Calculated properties

formula	space group	method	result	observed
sulvanite Cu$_3$NbTe$_4$	-	HSEsol	net moment 0.00 μB per atom	-
bismuth oxyselenide	I4/mmm	DD-r²SCANH with spin-orbit coupling	excess of the least direct gap over the band gap by DD-r2SCANH 0.85 eV	-
Sr$_2$CaSnSe$_4$	Cmmm	r2SCAN meta-GGA	energy of formation -1.83 eV per atom	-
LiScS$_2$	R-3m	r²SCANh	energy of formation -2.06 eV per atom	-
Li$_5$AuBi$_2$	I-42d	r²SCAN+rVV10	bulk modulus 35 GPa	-
MgZn(TeO$_3$)$_2$	R3	DFT (PBE)	net moment 0.00 μB per atom	-
Rb$_3$TaS$_4$	I-43m	an optimally tuned hybrid (PBE-based)	tuned share of exact exchange at short range 31.1 %; spread of the Wannier function that it's tuned on 2.32 Å²	-
MnF2	Pbcn	r²SCAN+U	energy of formation -2.95 eV per atom	MnF2 (P42/mnm): formation enthalpy = -189 kcal/mol, or -2.73 eV/atom (single crystal, 298 K)